With r²SCAN, we obtain for SiC (F-43m) (in uniaxial strain normal to (111), lateral lattice held) a length of the most stretched Si–C bond at 0% tensile strain of 1.886 Å, a length of the most stretched Si–C bond at 1.2% tensile strain of 1.903 Å, a length of the most stretched Si–C bond at 3% tensile strain of 1.932 Å, a length of the most stretched Si–C bond at 6% tensile strain of 1.987 Å, a length of the most stretched Si–C bond at 9% tensile strain of 2.051 Å and a length of the most stretched Si–C bond at 12% tensile strain of 2.128 Å.